{"compound": "GaAl3As2PBi", "space_group": "Cm, #8", "method": "GFN1-xTB (tight binding)", "compression modulus [GPa]": 52}
{"compound": "Zn4CuAg3", "space_group": "R-3m", "method": "SevenNet-0 (machine-learned potential)", "compression modulus [GPa]": 88}
{"compound": "CrGeO4", "space_group": "I41md, #109", "method": "r2SCAN meta-GGA", "compression modulus [GPa]": 260}
{"compound": "Tl2Se5", "space_group": "C2/m, #12", "method": "PET-OMat-S (machine-learned potential)", "compression modulus [GPa]": 19}
{"compound": "Sc2VFeO6", "space_group": "P21/c, #14", "method": "MACE-MPA-0 (machine-learned potential)", "compression modulus [GPa]": 153}
{"compound": "CaPt3Al2", "space_group": "P6/mmm", "method": "r2SCAN meta-GGA", "compression modulus [GPa]": 147}
{"compound": "Rb3IrO4", "space_group": "I4/mmm, #139", "method": "SevenNet-0 (machine-learned potential)", "compression modulus [GPa]": 29}
{"compound": "ordered AgGaS0.5Te1.5", "space_group": "C2, #5", "method": "DFT (PBEsol)", "compression modulus [GPa]": 53}
{"compound": "TiNb3Mo2Al4", "space_group": "P1", "method": "PET-OMAD-S (machine-learned potential)", "compression modulus [GPa]": 148}
{"compound": "Sr2Pt8Sb5P7", "space_group": "P1", "method": "PET-OMat-S (machine-learned potential)", "compression modulus [GPa]": 113}
{"compound": "TiCoNi4Al4", "space_group": "Cm, #8", "method": "DFT (PBEsol)", "compression modulus [GPa]": 178}
{"compound": "LaY4Ag", "space_group": "P4/mmm, #123", "method": "DFT (PBEsol)", "compression modulus [GPa]": 45}
{"compound": "Cs6K4AgAuBi4", "space_group": "C2/m, #12", "method": "PET-MAD-S 1.6 (machine-learned potential)", "compression modulus [GPa]": 14}
{"compound": "HfTiMo2N2", "space_group": "Imma", "method": "DFT (PBEsol)", "compression modulus [GPa]": 268}
{"compound": "TiVW", "space_group": "P4/nmm, #129", "method": "DFT (PBEsol)", "compression modulus [GPa]": 181}
{"compound": "PdV2S2Se4", "space_group": "C2/m, #12", "method": "rVV10", "compression modulus [GPa]": 44}